monoclinic Ga2AlNAs2 [Cm, No. 8]
functional: PBEsol+D3(BJ)
DOS within ~0.4 eV of EF: 0.043 states/eV per atom

tetragonal ordered MnAlSi0.25Ge0.75 [I4mm, No. 107]
functional: LDA
DOS within ~0.4 eV of EF: 0.621 states/eV per atom
spin polarization P close to the Fermi level: -35.71 %
largest local spin magnetic moment μ_spin: 1.865 Bohr magnetons

orthorhombic ordered ZrTiSi0.5Ge0.5 [Imma, No. 74]
functional: r²SCAN
DOS within ~0.4 eV of EF: 0.774 states/eV per atom
maximum phonon frequency at Γ (simulation cell): 350.1 1/cm
ΔE_mix vs. P4/nmm ZrTiSi and P4/nmm ZrTiGe: 0.356 meV per atom

tetragonal BaPtSn3 [I4mm, No. 107]
functional: optB86b-vdW
DOS within ~0.4 eV of EF: 0.352 states/eV per atom